First-principles data

crystal, system, functional, remark, oxygen-17 quadrupolar coupling C_Q [MHz]
"InGaZnO4 (amorphous, low density, 5.24 g/cm³)", "O atom (bonded to 2 In and 1 Ga at 1.81 to 2.16 Å), defect-free quenched configuration #2", HSE06 on r2SCAN geometries, such values missed their lab check; a learned potential made the glass, 5.11